{"formula": "tetragonal Ti2NbRu3", "sg": "#123", "xc": "DFT-r2SCAN", "mean atomic volume [Å3/atom]": 14.8}
{"formula": "hexagonal Ba2CuZn", "sg": "#194", "xc": "DFT-PBEsol", "mean atomic volume [Å3/atom]": 35.4}
{"formula": "SrAl", "sg": "C2/m", "xc": "WC", "mean atomic volume [Å3/atom]": 34.9}
{"formula": "MgZnHf4O10", "sg": "Amm2", "xc": "DFT-r2SCAN", "mean atomic volume [Å3/atom]": 13.2}